First-principles data

Formula	Symmetry	System	Method	Result
CaNiSnO₉P₂	#62	-	hybrid DFT (HSE06)	calculated smallest direct gap 4.52 eV; bandgap calculated with spin–orbit coupling (SOC) 4.51 eV
RuRhPdPt	P4mm	99Ru Mössbauer spectrum	DFT (r2SCAN)	δIS (Ru, rel. to Ru metal) -0.11 mm/s; Ru quadrupole coupling constant -0.12 mm/s; zz component of the Ru electric-field-gradient tensor in its principal axis system -1.56 ×10²¹ V/m²; Ru-site field-gradient asymmetry parameter 0.00
Cr₂GeVS₆	#146	-	DFT (r2SCAN)	per-atom electron population of the occupied Cr(3d) states 4.7; centroid of the occupied Cr 3d PDOS (E_VBM = 0) -2.82 eV; per-atom electron population of the occupied Ge(4s) states 1.4; centroid of the occupied Ge 4s PDOS (E_VBM = 0) -9.38 eV; per-atom electron population of the occupied Ge(4p) states 2.1; per-atom electron population of the occupied V(3d) states 3.7
CoP₂O₇	#14	-	r2SCAN+U	distance to the convex hull 129 meV atom⁻¹; density ρ 3.39 g/cm^3